Calculations on Ba2Sn3PbO6 (P1) with DFT (r2SCAN) yield a mean distance from Pb to its 3 nearest neighbours of 2.237 Å.